Computed values

Task: estimate the r2SCAN meta-GGA result for TaTi5C6 (P-3m1).
Answer: density 6.604 g/cm³, mean distance to the nearest neighbour 2.168 Å, lattice constant a 3.082 Å, lattice constant c 15.05 Å and mean distance from the Ta site to its 6 nearest neighbours 2.196 Å

Task: estimate the HISS result for ZnY2Mg (Fm-3m).
Answer: bulk modulus 52 GPa